the reaction MoO2Cl2* → MoOCl2* + O* on Mo(110) precovered with 5.3 H per nm², 1.12 nm² cell
functional: harmonic transition-state theory on RPBE//rev-vdW-DF2
remark: it may split as it lands; may be too fast, as any rise to the separated fragments isn't counted
log₁₀ of the forward rate constant k_f (s⁻¹) at 200 °C: 11.0
log₁₀ of the forward rate constant k_f (s⁻¹) at 300 °C: 11.4
log₁₀ of the forward rate constant k_f (s⁻¹) at 400 °C: 11.7

non-crystalline In–Ga–Zn oxide with [In]:[Ga]:[Zn] = 3:1:1, Ga atom (bonded to 4 O at 1.84 to 1.90 Å), quenched sample no. 4, free of defects
functional: r2SCAN
remark: such values missed their lab check; a learned potential made the glass
⁷¹Ga quadrupolar coupling constant C_Q: -15.0 MHz
quadrupolar asymmetry parameter η_Q: 0.55

AlN in P63mc, ordered alloy with Sc on 1 of 6 Al sites, wurtzite structure, neutral Al5ScN6 cell of symmetry P31m, in tension along [0001], other stresses relaxed
functional: r2SCAN
transverse strain ε_⊥ orthogonal to [2-1-10] and the load under an applied tensile strain of 15%: -2.1 %
transverse strain ε_⊥ orthogonal to [2-1-10] and the load under an applied tensile strain of 16%: -2.2 %
transverse strain ε_⊥ orthogonal to [2-1-10] and the load under an applied tensile strain of 17.5%: -2.2 %

non-crystalline In–Ga–Zn oxide with [In]:[Ga]:[Zn] = 1:1:4, Zn atom (bonded to 3 O; to 4 O without the defect; 1.73 Å from the defect) at an O vacancy (charge 0; the missing O was bonded to 1 Ga and 2 Zn; nearest metals Ga at 1.5 Å, Zn at 1.7 Å, Zn at 1.7 Å, Zn at 3.4 Å and Zn at 3.4 Å)
functional: LAK on r2SCAN geometries
remark: such values missed their lab check; a learned potential made the glass
⁶⁷Zn NQCC (C_Q): 14.4 MHz

reaction Ta((CH3)3CN)(NH2)* → Ta((CH3)3CNH)(NH)* on N-terminated ε-TaN(10-11)
functional: optB88-vdW//rev-vdW-DF2
remark: the same calculation in rev-vdW-DF2 missed its lab check
energy barrier for the surface reaction from the adsorbed initial state: 2.11 eV

non-crystalline In–Ga–Zn oxide with [In]:[Ga]:[Zn] = 3:1:2, In atom (with a share of the trapped electrons; neighbours O at 2.16, 2.17 and 2.18 Å; nearest metal Zn at 3.11 Å; 2.23 Å from the defect) at an O vacancy holding one H (charge -1; as H on metal; the missing O was bonded to 2 In and 1 Ga; nearest metals Ga at 1.8 Å, In at 2.2 Å, In at 2.4 Å, Ga at 3.4 Å and Zn at 3.5 Å)
functional: LAK ΔSCF on r2SCAN geometries
remark: not checked against measurements; a learned potential made the glass; it may ionize in a larger cell; metals trap two of the electrons, and in HSE06 such forms are almost never as stable as charge +1; without the cell's charged background, about 0.2 eV higher per unit of positive charge
indium 3d core-level binding energy minus its mean value in the film without defects: -1.27 eV

cubic germanium (Ge) in Fd-3m, no. 227, under uniaxial tension along [111], all other stress components relaxed
functional: RPBE
remark: the same calculation in r2SCAN missed its lab check
tensile σ_ideal (first true-stress peak): 10.9 GPa

Si(100)-(2×1), with one Cl on each dimer atom, etch step (*Si)2(*SiCl)SnCl + HCl(g) → (*Si)(*SiCl)SnCl2 + *SiH (HCl breaking the Sn-Si back bond; Sn in place of the reacting Si atom), 1.18 nm² cell
functional: HSE06-D3(BJ)//r2SCAN+rVV10
remark: r2SCAN+rVV10 missed its lab check on barriers; a higher saddle may lie on the way; a lower path may exist
intrinsic activation barrier (referenced to the adsorbed reactants): 1.71 eV
E(TS) − E(separated reactants): 1.51 eV
reverse barrier: 1.21 eV
overall E_a (max. rise from any state to a later state): 1.71 eV

hydroxylated m-HfO2(-111) slab with 2.3 singly coordinated and 2.3 bridge-bonded OH groups per nm² of surface, Si atom (bonded to 3 Cl and Si, and to 2 O of the surface) of intact adsorbed Si2Cl6, surface concentration Γ = 0.76 nm⁻²
functional: r2SCAN ΔSCF on r2SCAN+rVV10 geometries
remark: not checked against measurements; partly dissociated, with a bond stretched by over 18%; at best metastable, as a reacted form is lower
Si 2p3/2 binding energy shift relative to Si bonded to 3 Cl and Si in gas-phase Si2Cl6: -1.92 eV
initial-state Si 2p3/2 binding energy shift with respect to Si bound to 3 Cl and another Si in gaseous Si2Cl6: -0.71 eV
core-hole screening contribution to the Si 2p3/2 binding energy shift with respect to Si bound to 3 Cl and another Si in gaseous Si2Cl6: -1.21 eV

dissociation of an isolated TaF3(NH2) molecule into TaF2(NH2) and F⁻ upon capture of a free electron
functional: PBE0-D3(BJ)//ωB97X-D3(BJ)
remark: not checked against measurements
thermochemical threshold E_th(0 K): 2.57 eV

hydroxylated anatase TiO2(001), with 4.7 terminal OH per nm², after replacing 1.6 OH per nm² by Br, 1.28 nm² cell
functional: RPBE//r2SCAN+rVV10
remark: a rebuilt layer, which a real surface needn't reach
modification-induced vacuum level shift, measured against the potential deep inside the slab: 0.24 eV

hydroxylated m-ZrO2(-111) slab carrying 4.5 bridging OH per nm², reaction O-H* + Hf(NMe2)4 → O-Hf(NMe2)3* + HNMe2 (Hf(NMe2)4 = tetrakis(dimethylamido)hafnium) at a full inhibitor layer of bis(dimethylamino)dimethylsilane (bound by SiMe2(NMe2)2 + H* → SiC4H12N* + C2H7N; 2.3 per nm²), less one molecule per cell,, 1.33 nm² slab cell, gas phase at 10 Pa
functional: transition-state theory on r2SCAN+rVV10
remark: not checked against measurements; with estimated vibrations
lg(r_net / s⁻¹) per site, competing pathways excluded, T = 150 °C: 4.1
lg(r_net / s⁻¹) per site, competing pathways excluded, T = 250 °C: 4.1
lg(r_net / s⁻¹) per site, competing pathways excluded, T = 350 °C: 3.6

gas-phase dissociative electron attachment e⁻ + S(OH)(OEt) → S(OH) + OEt⁻
functional: PBE0-D3(BJ)//ωB97X-D3(BJ)
remark: not checked against measurements
thermochemical threshold E_th(0 K): 1.12 eV

CH3NH2 adsorbed on Ni(111)
functional: detailed balance with unit sticking on RPBE//rev-vdW-DF2
remark: the same calculation in rev-vdW-DF2 missed its lab check on binding energies
log10 k_des(200 °C) in s⁻¹: 12.6
log10 k_des(300 °C) in s⁻¹: 13.2
log10 k_des(400 °C) in s⁻¹: 13.7

Si:In (Fd-3m, [In] = 7.7×10²⁰ cm⁻³, 1.56% of Si sites), regularly spaced neutral dopants, constrained to the pristine r2SCAN cell, no SO coupling
functional: TASK on r2SCAN geometries
remark: not checked against measurements
hole Fermi energy E_v − E_F of the undoped host at equal hole density in the rigid-band approximation: 0.290 eV
density of states at the Fermi energy for a rigid-band model of the pristine host with equal hole density: 4.2e+21 per eV per cm³

α-alumina in R-3c, no. 167, Sr dopant on an Al site, 1×10²⁰ cm⁻³ defects in the -1 charge state, Sr displaced from the lattice site on relaxation, without phonon–carrier scattering
functional: r2SCAN + T-matrix and Boltzmann transport
remark: this method missed its lab check on dopants that give free carriers; the defect's scattering is probably a little low
κ_L (⊥ c, 300 K): 27.6 W/m·K
lattice thermal conductivity along the c axis at 300 K: 28.1 W/m·K